compound  system  theory  remark  result
solid Rh2(C11H19N2)4 (C11H19N2 has SMILES CC(C)(C)c1cc(C(C)(C)C)[n-]n1)  crystalline molecular solid, C2/c symmetry, primitive-cell Z = 2  PBE0-D4//rev-vdW-DF2  the same calculation in rev-vdW-DF2 missed its lab check on differences between like compounds; melting and decomposition are ignored; this method overstates metal-organics' vapor pressures, on average over tenfold  base-10 logarithm of the vapor pressure in Pa at 25 °C -8.2; base-10 logarithm of the vapor pressure in Pa at 275 °C 3.7; base-10 logarithm of the vapor pressure in Pa at 325 °C 4.9; base-10 logarithm of the vapor pressure in Pa at 375 °C 5.8; temperature for a sublimation pressure of 1 Torr 492 K
solid La2(C4H14NSi2)6 (C4H14NSi2 has SMILES C[SiH](C)[N-][SiH](C)C)  crystalline molecular solid, P-1 symmetry, primitive-cell Z = 2  r2SCAN+rVV10//rev-vdW-DF2  the same calculation in rev-vdW-DF2 missed its lab check on differences between like compounds; melting and decomposition are ignored  base-10 logarithm of the vapor pressure in Pa at 25 °C -6.7; base-10 logarithm of the vapor pressure in Pa at 100 °C -0.7; base-10 logarithm of the vapor pressure in Pa at 150 °C 2.0; base-10 logarithm of the vapor pressure in Pa at 200 °C 4.2